First-principles data

Calculations on Au on the Pd site (Au(Pd)) (next to 4 Ag, 2 Nb and 6 Pd) in tetragonal NbPd5Ag2 (space group I4/mmm, #139) (substituted fraction x = 1/20) with DFT-r2SCAN yield a cell length a of 3.995 Å, a cell parameter along the c axis of 15.82 Å, a doped-site bond distance d_avg, averaged over the 12 nearest neighbours of 2.837 Å and a relative change in volume per atom of 0.576 %.